Simulation summary

Within DFT (PBEsol), Ba2CoSi2O7 [P-421m, #113] (spins antiparallel between neighbouring (100) planes) is found to have a calculated energy gap of 0.76 eV. WS2 [P63/mmc, #194] (+4.5% axial strain in the [1-100] direction) was studied in PET-OMat-S+D3(BJ) (machine-learned potential), where its energy relative to the unstrained structure equals 22.79 meV per atom and its applied uniaxial stress (σ > 0 for tension) equals 9.030 GPa. hexagonal Ge2Sb2Te5 [P-3m1, #164] (biaxial ε∥ = -1%, (0001) plane) was studied in rev-vdW-DF2, where its strain component in the direction normal to (0001) equals 1.008 %. MnCuTe2 [P-3m1, #164] was studied in RPBE, where its E_f equals -0.10 eV atom⁻¹. Within HSE06@PBE, Al2InGaO6 [P-3m1] is found to have a calculated energy gap of 4.08 eV. Within WC, CuPt-ordered InGaP2 [R3m] is found to have a calculated smallest direct gap of 0.656 eV. In experiments on it, the band gap is 1.8 eV (CuPt-ordered, 298 K, approximate, spontaneously ordered sample). Within r2SCAN meta-GGA, Mg3Zn5Te8 [Pm, #6] is found to have an average electron effective mass of 0.16 m0. Within MACE-MPA-0 (machine-learned potential), MgGa2O4 [R3m, #160] is found to have an elastic-constant Debye temperature TD of 578.6 K.